Simulation summary

r2SCAN meta-GGA run on a-Zn–Sn–O (20 at.% Zn, 20 at.% Sn and 60 at.% O), C interstitial (C_{i}), mean over sites (remark: the same calculation in HSE06 failed its lab check; a learned potential made the glass; only 3 of 6 sites gave a value) finished: transition level ε(-/0) measured from the VBM = 2.25 eV, transition level ε(2-/-) measured from the VBM = 1.81 eV
r2SCAN meta-GGA run on a-Al–O (40 at.% Al and 60 at.% O), Sc at the Al position (Sc_{Al}), mean over sites (remark: the same calculation in HSE06 failed its lab check; a learned potential made the glass) finished: transition level ε(0/+) measured from the VBM = -0.11 eV, transition level ε(-/0) measured from the VBM = 4.69 eV